Fm-3m Al(110) on I-42m Cu2ZnSiTe4(110), fit 3; r2SCAN+rVV10 (remark: this method failed a lab check: work of separation); work of separation 0.875 J/m²
orthorhombic SiSe$_{2}$(010)/rhombohedral RbSmO$_{2}$(0001) interface; r2SCAN+rVV10; work of separation 0.182 J/m²; shortest distance across 3.67 Å; interface dipole 1.99 eV
cubic MgAg(100)/orthorhombic TiSi(210) interface; r2SCAN+rVV10; work of separation 1.90 J/m²; shortest distance across 2.43 Å; contact potential -0.219 eV
orthorhombic TiGe$_{2}$(111)/orthorhombic W$_{2}$C(111) interface; r2SCAN+rVV10; work of separation 3.43 J/m²; shortest distance across 2.55 Å; contact potential 0.0702 eV
hexagonal Ru(0001)/tetragonal ZrO$_{2}$(101) interface; r2SCAN+rVV10 (remark: this method failed a lab check: work of separation); work of separation 1.65 J/m²
P42/mnm Ti2N(110) on C2/m NbSb2(20-1); r2SCAN+rVV10; work of separation 3.26 J/m²; shortest distance across 2.60 Å; contact potential -1.27 eV
Fm-3m Pt(100) on I-42d AgGaSe2(110); r2SCAN+rVV10 (remark: this method failed a lab check: work of separation); work of separation 2.37 J/m²
monoclinic As$_{2}$Te$_{3}$(001)/hexagonal MoTe$_{2}$(0001) interface, lattice match 2; r2SCAN+rVV10; work of separation 0.296 J/m²; shortest distance across 3.46 Å; interface dipole 0.139 eV